Calculated properties

Mo_2 cluster supported on a WS2 monolayer, lowest in energy among the heaped or upright isomers; r2SCAN+rVV10; smallest Mo-Mo separation within the cluster 2.03 Å; distance to the nearest surface S atom 2.70 Å; total Bader charge of the cluster 0.43 e; Hirshfeld net spin population N↑ − N↓ of the cluster 0.7 Bohr magnetons; adhesion energy relative to the free cluster frozen in its supported geometry (positive = bound) 1.06 eV
5-atom Mo nanocluster on β-Si3N4(10-10) whose surface holds 4.5 NH2 and 4.5 NH per nm², lowest in energy among the heaped or upright isomers; r2SCAN+rVV10; smallest Mo-Mo separation within the cluster 2.23 Å; distance to the nearest surface N atom 2.28 Å; total Bader charge of the cluster 0.15 e; Hirshfeld net spin population N↑ − N↓ of the cluster 1.6 Bohr magnetons; adhesion energy relative to the free cluster frozen in its supported geometry (positive = bound) 4.71 eV
Mo_6 cluster on α-cristobalite SiO2(101) (4.9 NH2/nm²), lowest in energy among the heaped or upright isomers; r2SCAN+rVV10 (remark: may include a change of the surface itself; the surface is metastable, as it has a lower form); smallest Mo-Mo separation within the cluster 2.21 Å; distance to the nearest surface N atom 2.31 Å; total Bader charge of the cluster 0.08 e; Hirshfeld net spin population N↑ − N↓ of the cluster 0.0 Bohr magnetons; adhesion energy relative to the free cluster frozen in its supported geometry (positive = bound) 3.30 eV
adsorbed Mo5 cluster on the basal plane of monolayer 1T-SnS2, lowest in energy among the heaped or upright isomers; r2SCAN+rVV10; smallest Mo-Mo separation within the cluster 2.21 Å; distance to the nearest surface S atom 2.30 Å; total Bader charge of the cluster 2.75 e; Hirshfeld net spin population N↑ − N↓ of the cluster 1.1 Bohr magnetons; adhesion energy relative to the free cluster frozen in its supported geometry (positive = bound) 9.70 eV
a 5-atom Mo cluster on hydroxylated α-Al2O3(0001), with 15.3 bridging OH per nm², lowest flat-lying form; r2SCAN+rVV10 (remark: the flat form may be barely stable, or a saddle; its magnetic state differs between methods; the flat form isn't level); smallest Mo-Mo separation within the cluster 2.14 Å; distance to the nearest surface O atom 2.31 Å; total Bader charge of the cluster 0.33 e; Hirshfeld net spin population N↑ − N↓ of the cluster 5.5 Bohr magnetons; adhesion energy relative to the free cluster frozen in its supported geometry (positive = bound) 2.71 eV
molybdenum cluster containing 4 atoms, supported on copper(111), lowest in energy among the heaped or upright isomers; r2SCAN+rVV10; smallest Mo-Mo separation within the cluster 2.09 Å; distance to the nearest surface Cu atom 2.54 Å; total Bader charge of the cluster 0.89 e; Hirshfeld net spin population N↑ − N↓ of the cluster 0.4 Bohr magnetons; adhesion energy relative to the free cluster frozen in its supported geometry (positive = bound) 7.31 eV
cluster of 4 Mo atoms on Ru(0001) precovered with 0.25 ML of O at hcp sites in a (2×2) pattern, energetically preferred flat adsorption geometry; r2SCAN+rVV10 (remark: the slab's magnetism may be an artefact); smallest Mo-Mo separation within the cluster 2.24 Å; distance to the nearest surface O atom 2.03 Å; total Bader charge of the cluster 1.86 e; Hirshfeld net spin population N↑ − N↓ of the cluster 1.5 Bohr magnetons; adhesion energy relative to the free cluster frozen in its supported geometry (positive = bound) 10.69 eV
molybdenum cluster containing 6 atoms, supported on silver(111), lowest in energy among the heaped or upright isomers; r2SCAN+rVV10; smallest Mo-Mo separation within the cluster 2.31 Å; distance to the nearest surface Ag atom 2.77 Å; total Bader charge of the cluster 1.21 e; Hirshfeld net spin population N↑ − N↓ of the cluster 1.4 Bohr magnetons; adhesion energy relative to the free cluster frozen in its supported geometry (positive = bound) 8.76 eV
a 6-atom Mo cluster on TiN(111), with a full layer of F in the places of the next N, lowest heaped or upright form; r2SCAN+rVV10 (remark: an idealized termination); smallest Mo-Mo separation within the cluster 2.22 Å; distance to the nearest surface F atom 2.21 Å; total Bader charge of the cluster 0.90 e; Hirshfeld net spin population N↑ − N↓ of the cluster 1.0 Bohr magnetons; adhesion energy relative to the free cluster frozen in its supported geometry (positive = bound) 2.07 eV
5-atom Mo cluster on bare C54-TiSi2(001), energetically preferred flat adsorption geometry; r2SCAN+rVV10 (remark: the thin slab distorts; the surface is metastable, as it has a lower form); smallest Mo-Mo separation within the cluster 2.43 Å; distance to the nearest surface Si atom 2.37 Å; total Bader charge of the cluster -0.51 e; Hirshfeld net spin population N↑ − N↓ of the cluster 1.1 Bohr magnetons; adhesion energy relative to the free cluster frozen in its supported geometry (positive = bound) 15.26 eV
RuO2(110)-supported Mo_3 cluster (bare support), energetically preferred flat adsorption geometry; GGA-PBEsol (remark: the slab's magnetism may be an artefact); smallest Mo-Mo separation within the cluster 2.52 Å; distance to the nearest surface O atom 1.81 Å; total Bader charge of the cluster 3.63 e; Hirshfeld net spin population N↑ − N↓ of the cluster 0.6 Bohr magnetons; adhesion energy relative to the free cluster frozen in its supported geometry (positive = bound) 15.00 eV
a 3-atom Mo cluster on W(110), with half a layer of O in threefold hollows (2×1), lowest form found, including any reaction with the surface; r2SCAN+rVV10 (remark: it reacts with the surface, and a lower structure may well be missing); smallest Mo-Mo separation within the cluster 2.85 Å; distance to the nearest surface O atom 1.82 Å; total Bader charge of the cluster 2.15 e; Hirshfeld net spin population N↑ − N↓ of the cluster 0.0 Bohr magnetons; adhesion energy relative to the free cluster frozen in its supported geometry (positive = bound) 13.02 eV
ZrN(100)-supported Mo_6 cluster (bare support), lowest in energy among the heaped or upright isomers; r2SCAN+rVV10 (remark: the program warned about an electronic state); smallest Mo-Mo separation within the cluster 2.19 Å; distance to the nearest surface N atom 2.08 Å; total Bader charge of the cluster -0.43 e; Hirshfeld net spin population N↑ − N↓ of the cluster 0.1 Bohr magnetons; adhesion energy relative to the free cluster frozen in its supported geometry (positive = bound) 12.37 eV
3-atom Mo cluster on hydroxylated monoclinic HfO2(-111), with 2.3 terminal OH and 2.3 bridging OH per nm², energetically preferred flat adsorption geometry; r2SCAN+rVV10; smallest Mo-Mo separation within the cluster 2.11 Å; distance to the nearest surface O atom 2.15 Å; total Bader charge of the cluster 0.54 e; Hirshfeld net spin population N↑ − N↓ of the cluster 1.7 Bohr magnetons; adhesion energy relative to the free cluster frozen in its supported geometry (positive = bound) 4.79 eV
5-atom Mo cluster on bare Si0.5Ge0.5(100), with buckled dimers (p(2×2)), energetically preferred flat adsorption geometry; r2SCAN+rVV10 (remark: may include a change of the surface itself; the flat form isn't level); smallest Mo-Mo separation within the cluster 2.39 Å; distance to the nearest surface Si atom 2.44 Å; total Bader charge of the cluster 1.32 e; Hirshfeld net spin population N↑ − N↓ of the cluster 0.6 Bohr magnetons; adhesion energy relative to the free cluster frozen in its supported geometry (positive = bound) 13.26 eV
a 4-atom Mo cluster on Ta(110), lowest heaped or upright form; r2SCAN+rVV10; smallest Mo-Mo separation within the cluster 2.28 Å; distance to the nearest surface Ta atom 2.52 Å; total Bader charge of the cluster -0.81 e; Hirshfeld net spin population N↑ − N↓ of the cluster 0.0 Bohr magnetons; adhesion energy relative to the free cluster frozen in its supported geometry (positive = bound) 13.63 eV
Mo_2 cluster supported on a MoTe2 monolayer, lowest in energy among the heaped or upright isomers; r2SCAN+rVV10; smallest Mo-Mo separation within the cluster 2.03 Å; distance to the nearest surface Te atom 2.94 Å; total Bader charge of the cluster 0.32 e; Hirshfeld net spin population N↑ − N↓ of the cluster 0.8 Bohr magnetons; adhesion energy relative to the free cluster frozen in its supported geometry (positive = bound) 1.22 eV
molybdenum cluster containing 4 atoms, supported on platinum(111), energetically preferred flat adsorption geometry; r2SCAN+rVV10 (remark: the program warned about an electronic state); smallest Mo-Mo separation within the cluster 2.34 Å; distance to the nearest surface Pt atom 2.50 Å; total Bader charge of the cluster 2.21 e; Hirshfeld net spin population N↑ − N↓ of the cluster 0.0 Bohr magnetons; adhesion energy relative to the free cluster frozen in its supported geometry (positive = bound) 12.94 eV
cluster of 2 Mo atoms on graphene, energetically preferred flat adsorption geometry; r2SCAN+rVV10; smallest Mo-Mo separation within the cluster 2.05 Å; distance to the nearest surface C atom 2.31 Å; total Bader charge of the cluster 0.77 e; Hirshfeld net spin population N↑ − N↓ of the cluster 1.2 Bohr magnetons; adhesion energy relative to the free cluster frozen in its supported geometry (positive = bound) 0.53 eV
supported Mo_2 cluster on θ-TaN(0001) terminated by a complete NH layer at the next N positions, lowest in energy among the heaped or upright isomers; GGA-PBEsol (remark: an idealized termination); smallest Mo-Mo separation within the cluster 2.15 Å; distance to the nearest surface N atom 2.02 Å; total Bader charge of the cluster 0.84 e; Hirshfeld net spin population N↑ − N↓ of the cluster 2.6 Bohr magnetons; adhesion energy relative to the free cluster frozen in its supported geometry (positive = bound) 3.53 eV
MgO(100)-supported Mo_3 cluster (bare support), energetically preferred flat adsorption geometry; r2SCAN+rVV10; smallest Mo-Mo separation within the cluster 2.21 Å; distance to the nearest surface O atom 2.16 Å; total Bader charge of the cluster -0.14 e; Hirshfeld net spin population N↑ − N↓ of the cluster 1.6 Bohr magnetons; adhesion energy relative to the free cluster frozen in its supported geometry (positive = bound) 3.02 eV
Mo_2 on clean Si(100)-p(2×2) with buckled dimers, lowest in energy among the heaped or upright isomers; r2SCAN+rVV10 (remark: may include a change of the surface itself; an atom lies within the surface); smallest Mo-Mo separation within the cluster 2.16 Å; distance to the nearest surface Si atom 2.59 Å; total Bader charge of the cluster 0.90 e; Hirshfeld net spin population N↑ − N↓ of the cluster 1.4 Bohr magnetons; adhesion energy relative to the free cluster frozen in its supported geometry (positive = bound) 5.41 eV
adsorbed Mo5 cluster on the basal plane of monolayer 1T-PtSe2, energetically preferred flat adsorption geometry; r2SCAN+rVV10 (remark: the flat form isn't level); smallest Mo-Mo separation within the cluster 2.20 Å; distance to the nearest surface Se atom 2.37 Å; total Bader charge of the cluster 2.06 e; Hirshfeld net spin population N↑ − N↓ of the cluster 1.7 Bohr magnetons; adhesion energy relative to the free cluster frozen in its supported geometry (positive = bound) 6.68 eV
cluster of 5 molybdenum atoms on adsorbate-free CoSi2(111) whose surface is a Si-Co-Si trilayer, lowest in energy among the heaped or upright isomers; r2SCAN+rVV10; smallest Mo-Mo separation within the cluster 2.41 Å; distance to the nearest surface Si atom 2.43 Å; total Bader charge of the cluster 1.54 e; Hirshfeld net spin population N↑ − N↓ of the cluster 0.9 Bohr magnetons; adhesion energy relative to the free cluster frozen in its supported geometry (positive = bound) 16.75 eV
a 4-atom Mo cluster on monolayer h-BN, lowest flat-lying form; r2SCAN+rVV10 (remark: the flat form isn't level); smallest Mo-Mo separation within the cluster 2.24 Å; distance to the nearest surface N atom 2.25 Å; total Bader charge of the cluster 0.54 e; Hirshfeld net spin population N↑ − N↓ of the cluster 0.0 Bohr magnetons; adhesion energy relative to the free cluster frozen in its supported geometry (positive = bound) 1.37 eV
a 6-atom Mo cluster on bare TiC(100), lowest flat-lying form; r2SCAN+rVV10; smallest Mo-Mo separation within the cluster 2.24 Å; distance to the nearest surface C atom 1.97 Å; total Bader charge of the cluster 1.17 e; Hirshfeld net spin population N↑ − N↓ of the cluster 3.0 Bohr magnetons; adhesion energy relative to the free cluster frozen in its supported geometry (positive = bound) 15.06 eV